First-principles data

According to GGA-PBEsol, Mg4SiGe3N8 [P-4] has an average electron effective mass of 0.26 m_0.